DFT results

At the DFT-PBEsol level, Cd substituting for Mg (3-fold site) in Ca3Mg7Zn4 (C2/m) (1 in 21) shows a N(E) within ~0.4 eV of E_F of 0.554 states/eV per atom.
According to r2SCAN+SOC, a Ti substitutional on Zr in ZrSc2S3 (P63/mmc, #194) (1 of 6 replaced) has a N(E) within ~0.4 eV of E_F of 0.465 states/eV per atom.
According to OFR2, NiY6Si2 (P-62m, #189) has a N(E) within ~0.4 eV of E_F of 1.238 states/eV per atom.
According to DFT-r2SCAN, a Bi substitutional on Ta in 2H-TaS2 (12.5% Bi-doped) (remark: doubtful: the cells may differ in a second way, such as a distortion that only some of them made, so their differences needn't come from the stated change) has a N(E) within ~0.4 eV of E_F of 0.450 states/eV per atom.
At the DFT-r2SCAN level, a neutral Bi antisite on the Cu site in Bi2Cu2CaO4Se2 (I4/mmm, #139) (periodic cell with 33 atoms) shows a N(E) within ~0.4 eV of E_F of 0.400 states/eV per atom.
At the HISS level, Cl substituting for O (next to 2 Ru) in layered perovskite Sr2RuO4 (I4/mmm) (5% Cl) (remark: doubtful: the cell isn't fully relaxed) shows a N(E) within ~0.4 eV of E_F of 0.086 states/eV per atom.
At the DFT-PBEsol level, a neutral Al antisite on the Y site (next to 5 Ag, 3 Al and 6 Y) in AlAg2Y3 (P-3m1, #164) (periodic cell with 36 atoms) shows a N(E) within ~0.4 eV of E_F of 0.786 states/eV per atom.
At the optB88-vdW level, CuBa2O3 (Immm, #71) shows a N(E) within ~0.4 eV of E_F of 0.124 states/eV per atom.
At the DFT-HSE06 level, a neutral In vacancy (site 4 of 5) in Ga2In5As2Sb5 (R3m, #160) (periodic cell with 42 atoms) shows a N(E) within ~0.4 eV of E_F of 0.177 states/eV per atom.
According to DFT-PBEsol, a neutral In antisite on the Ir site in InIr2Ti2 (P4/mbm, #127) (periodic cell with 40 atoms) has a N(E) within ~0.4 eV of E_F of 0.585 states/eV per atom.
At the HSE12s level, the neutral C interstitial in Co3Mo4 (Cmmm, #65) (periodic cell with 28 atoms) shows a N(E) within ~0.4 eV of E_F of 0.562 states/eV per atom.
According to r2SCAN+rVV10, Cu substituting for Co in Ti2Co2NiSi4 (P-3m1) (25% Cu) (remark: doubtful: the average over energy may be far from the value at the Fermi level itself, and can even change the other way) has a N(E) within ~0.4 eV of E_F of 0.384 states/eV per atom.
According to DFT-HSE06, a Zn substitutional on Al in Al4RhLaSi2 (P4/mmm, #123) (1 of 16 replaced) has a N(E) within ~0.4 eV of E_F of 0.249 states/eV per atom.
At the DFT-r2SCAN level, a neutral Sb vacancy (next to 3 Cu) in CuNiSr2Sb2 (P-6m2, #187) (periodic cell with 24 atoms) (remark: doubtful) shows a N(E) within ~0.4 eV of E_F of 0.390 states/eV per atom.
According to DFT-HSE06, In5Ni (I4/mcm, #140) has a N(E) within ~0.4 eV of E_F of 0.280 states/eV per atom.
At the DFT-HSE06 level, Ni2Pt3Fe (P-1, #2) shows a N(E) within ~0.4 eV of E_F of 0.353 states/eV per atom, a degree of spin polarisation around E_F of -30.47 % and a maximum atom-resolved spin moment of 3.630 μ_B.
According to optB88-vdW, a Pb substitutional on Ir in IrNb3 (Pm-3n, #223) (1 of 8 replaced) has a N(E) within ~0.4 eV of E_F of 0.845 states/eV per atom.
At the DFT-r2SCAN level, a neutral Cu antisite on the Ge site in Cu5Pt2Ge (Pbam, #55) (periodic cell with 32 atoms) shows a N(E) within ~0.4 eV of E_F of 0.281 states/eV per atom.
According to DFT-PBEsol, Y2La2Ge2O (I4/mmm, #139) (remark: doubtful: the average over energy may be far from the value at the Fermi level itself, and can even change the other way) has a N(E) within ~0.4 eV of E_F of 0.756 states/eV per atom.
At the DFT-PBEsol level, a C substitutional on N in V4N2PAs (P-6m2, #187) (1 of 8 replaced) shows a N(E) within ~0.4 eV of E_F of 0.675 states/eV per atom.
At the N12 level, Sn2Ag3AuNi6 (P3m1, #156) (remark: doubtful) shows a N(E) within ~0.4 eV of E_F of 0.814 states/eV per atom.
At the HSE12s level, SnNiPdZr (F-43m, #216) shows a N(E) within ~0.4 eV of E_F of 0.322 states/eV per atom.
At the TM level, Rh3PtRu8 (C2, #5) (large pair separation) shows a N(E) within ~0.4 eV of E_F of 1.042 states/eV per atom.
At the DFT-HSE06 level, a neutral Si antisite on the Pd site in PdLa2Si3 (Fmmm, #69) (periodic cell with 24 atoms) shows a N(E) within ~0.4 eV of E_F of 0.297 states/eV per atom.